Computed values

Compound	Symmetry	System	Method	Result
Bi2Sb2Se3	R-3m	-	r2SCAN	magnetic moment 0.00 μB/atom
Sc2HfSe4	Cmmm, no. 65	-	r2SCAN	atomic volume 22.5 Å³ per atom
Li2In3	C2/m, no. 12	-	r2SCAN	magnetic moment 0.00 μB/atom
TaSb	P63/mmc	-	r2SCAN+rVV10	ρ 12.16 g/cm³; E_coh per atom 5.51 eV/atom; total DOS at the Fermi energy 0.258 per eV per atom
YRh3C(2 2 1) surface	Pm-3m, no. 221	-	r2SCAN	E_surf 2.05 J m⁻²
CuScS2	R-3m, no. 166	-	r2SCAN	ρ 3.30 g/cm³; E_coh per atom 4.86 eV/atom
KNb2O5	I-4m2, no. 119	wavelength: 633, thickness: 10	PBEsol	polarization-dependent reflectance difference (633 nm) 13 points; average C_abs/V of a small sphere in water (λ = 400–700 nm) 4.9 μm² per μm³; average C_abs/V of a small sphere in water (λ = 700–1350 nm) 24.5 μm² per μm³; average interband ε_2 from 800 to 2500 nm 6.7
V2O5	Pmc21, no. 26	-	r2SCAN, from the elastic constants	longitudinal sound velocity v_l (polycrystalline average) 4.45 km s⁻¹; polycrystalline shear wave velocity v_s 2.66 km s⁻¹; elastic Debye temperature 343 K